Within HSE06+D3, trigonal Al4Ga4Te3SeS4 [P3m1, no. 156] is found to have a ρ of 3.906 g cm⁻³, a mean NN distance of 2.437 Å, a unit-cell edge length a of 7.583 Å, a unit-cell parameter c of 8.340 Å, a Te–neighbour distance averaged over the 3 closest atoms of 2.604 Å and a Se–neighbour distance averaged over the 3 closest atoms of 2.440 Å.